When Ca2ZnO3 (Cmc21) is calculated with DD-RSH-CAM with spin-orbit coupling, the calculated energy gap is 5.8 eV.

When Ba3NiO4 (R-3c) is calculated with Meep, on r2SCAN with the gap of HSE06, the extinction ratio of the wire-grid polariser at a wavelength of 365 nm is 0.0 dB and the pass-axis transmittance of the wire grid at 365 nm is 96 %.

When BaCuBi (P6$_3$/mmc) is calculated with PBEsol, the rigidity modulus is 27 GPa and the Young modulus is 68 GPa.

When Cs$_6$ScS$_4$ (P6$_3$mc) is calculated with r2SCAN+rVV10, the spectral width of the transparent region above the lowest plasmon frequency is 0.43 eV, the width of the spectral range with hyperbolic behavior is 0.08 eV, the C* is 9, the L* value is 35, the colour coordinate a* is -1 and the b* color value (+ yellow, − blue) is -8.

When Hf2TaGe2 (P4/mbm) is calculated with the bands' velocities (r2SCAN, with PBEsol's spin-orbit correction), the r²SCAN intraband plasma frequency with spin-orbit coupling correction, if any is 3.49 eV.

When Th$_3$Si$_2$ (P4/mbm) is calculated with r2SCAN, from the optical spectrum, the Drude plasma frequency is 3.27 eV.

When the (151) surface of C49 ZrSi$_2$ is calculated with r2SCAN, the work function Φ is 4.2 eV. Experimentally, ZrSi2 (Cmcm) has a work function of 3.95 eV.

When CsSn$_2$(AsO$_4$)$_3$ (R-3) (temperature: 300) is calculated with Boltzmann equation in r2SCAN, the κ$_l$,avg (300 K, phonon BTE, r2SCAN) is 1.83 W/mK, the mean ratio of phonon line width to phonon frequency at 300 K (DFT-BTE, r2SCAN) is 2.80 % and the fraction of the phonon thermal conductivity carried by interband tunneling at 300 K (r2SCAN BTE) is 25.00 %.

We ran r2SCAN on the (311) surface of Sc$_2$IrGa (Fm-3m) and found that its surface energy σ is 1.5 J/m^2.

We ran anisotropic Eliashberg theory in r2SCAN on MgAl$_2$ (Fd-3m) (spin-orbit: if heavy) and found that its anisotropic Eliashberg Tc with the r2SCAN functional (incl. SOC correction, if any) is 0.6 K.

When CuZn$_2$GaS$_4$ (I-42m) is calculated with PBEsol, with the gap widened to HSE06's, the ε$_∞$ (scissor-corrected to the HSE06 gap) is 5.9 and the static permittivity ε$_s$ (HSE06-corrected band gap) is 8.7.

When GeSeS (P21/c) is calculated with r2SCANh, the volume per atom is 27 Å3/atom.